Simulation summary

HfTi3Zr4N2 (Fmmm) | r²SCAN | mean distance from Ti to its 2 nearest neighbours: 2.098 Å